When a Zn atom (bonded to 4 O; 2.28 Å from the defect) at interstitial H (charge -1; as a hydroxyl; nearest metals Zn at 2.3 Å, In at 2.5 Å, In at 2.6 Å, In at 2.7 Å and In at 2.9 Å) in melt-quenched amorphous InGaZnO4 (quench rate 270 K/ps) is calculated with r2SCAN (remark: such values missed their lab check; a learned potential made the glass; metals trap two of the electrons, and in HSE06 such forms are almost never as stable as charge +1), the ⁶⁷Zn NMR quadrupolar coupling parameter C_Q is 27.7 MHz and the η_Q is 0.44. When a Zn atom (bonded to 5 O at 1.99 to 2.17 Å) in a-In–Ga–Zn–O with cation ratio In:Ga:Zn = 3:1:2 (pristine, quenched model 2) is calculated with r2SCAN with semicore states (remark: such values missed their lab check; a learned potential made the glass), the ⁶⁷Zn NMR quadrupolar coupling parameter C_Q is 7.1 MHz. When a Zn atom (bonded to 4 O at 1.87 to 2.01 Å) in amorphous In-Zn mixed oxide with a molar In-to-Zn ratio of 1:5 (pristine, quenched model 1) is calculated with r2SCAN with semicore states (remark: such values missed their lab check; a learned potential made the glass), the ⁶⁷Zn NMR quadrupolar coupling parameter C_Q is -19.8 MHz. We ran r2SCAN on a Zn atom (bonded to 4 O at 1.85 to 2.20 Å) in a-In–Ga–Zn–O with cation ratio In:Ga:Zn = 1:3:2 (pristine, quenched model 7) (remark: such values missed their lab check; a learned potential made the glass) and found that its ⁶⁷Zn NMR quadrupolar coupling parameter C_Q is 29.6 MHz and its η_Q is 0.61. We ran HSE06 on r2SCAN geometries on a Zn atom (bonded to 4 O at 1.90 to 2.07 Å) in amorphous Ga-Zn mixed oxide with a molar Ga-to-Zn ratio of 2:1 (pristine, quenched model 2) (remark: such values missed their lab check; a learned potential made the glass) and found that its ⁶⁷Zn NMR quadrupolar coupling parameter C_Q is -18.0 MHz. When a Zn atom (bonded to 5 O at 1.94 to 2.26 Å) in amorphous In-Zn mixed oxide with a molar In-to-Zn ratio of 2:1 (pristine, quenched model 1) is calculated with r2SCAN (remark: such values missed their lab check; a learned potential made the glass), the ⁶⁷Zn NMR quadrupolar coupling parameter C_Q is 21.3 MHz and the η_Q is 0.46. We ran LAK on r2SCAN geometries on a Zn atom (bonded to 5 O at 1.95 to 2.38 Å) in amorphous In-Ga-Zn oxide (In:Ga:Zn = 1:1:4) (defect-free, quenched sample 3) (remark: such values missed their lab check; a learned potential made the glass) and found that its ⁶⁷Zn NMR quadrupolar coupling parameter C_Q is 22.9 MHz. When a Zn atom (bonded to 4 O at 1.92 to 2.11 Å) in a-In–Ga–Zn–O with cation ratio In:Ga:Zn = 1:3:6 (pristine, quenched model 1) is calculated with r2SCAN with semicore states (remark: such values missed their lab check; a learned potential made the glass), the ⁶⁷Zn NMR quadrupolar coupling parameter C_Q is 23.5 MHz. When a Zn atom (bonded to 4 O; 3.22 Å from the defect) at an O vacancy holding one H (charge +1; as H on metal; the missing O was bonded to 3 In and 1 Zn; nearest metals In at 2.1 Å, In at 2.3 Å, Zn at 2.3 Å, In at 2.4 Å and Zn at 3.2 Å) in amorphous In-Ga-Zn oxide (In:Ga:Zn = 4:2:3) is calculated with LAK on r2SCAN geometries (remark: such values missed their lab check; a learned potential made the glass), the ⁶⁷Zn NMR quadrupolar coupling parameter C_Q is 14.6 MHz. When a Zn atom (bonded to 4 O; 2.75 Å from the defect) at interstitial H (charge -1; as H on metal; nearest metals Zn at 1.6 Å, Zn at 2.7 Å, Zn at 2.8 Å, Zn at 3.0 Å and Zn at 3.2 Å) in amorphous Ga-Zn mixed oxide with a molar Ga-to-Zn ratio of 1:5 is calculated with HSE06 on r2SCAN geometries (remark: such values missed their lab check; a learned potential made the glass; usually not the lowest form at this charge; includes a lasting rearrangement of the glass), the ⁶⁷Zn NMR quadrupolar coupling parameter C_Q is -34.3 MHz. When a Zn atom (bonded to 4 O; 2.35 Å from the defect) at an O vacancy holding one H (charge -1; as H on metal; the missing O was bonded to 1 In, 1 Ga and 2 Zn; nearest metals In at 1.7 Å, In at 2.1 Å, Zn at 2.2 Å, Ga at 2.7 Å and Zn at 3.2 Å) in a-In–Ga–Zn–O with cation ratio In:Ga:Zn = 1:1:2 is calculated with HSE06 on r2SCAN geometries (remark: such values missed their lab check; a learned potential made the glass; metals trap two of the electrons, and in HSE06 such forms are almost never as stable as charge +1; includes a lasting rearrangement of the glass), the ⁶⁷Zn NMR quadrupolar coupling parameter C_Q is 30.2 MHz. When a Zn atom (bonded to 4 O; 3.60 Å from the defect) at an O vacancy (charge 0; the missing O was bonded to 1 In and 2 Zn; nearest metals In at 1.2 Å, Zn at 2.3 Å, Zn at 2.4 Å, In at 3.0 Å and Zn at 3.1 Å) in a-In–Ga–Zn–O with cation ratio In:Ga:Zn = 2:1:3 is calculated with r2SCAN (remark: such values missed their lab check; a learned potential made the glass; includes a lasting rearrangement of the glass), the ⁶⁷Zn NMR quadrupolar coupling parameter C_Q is 20.5 MHz and the η_Q is 0.88.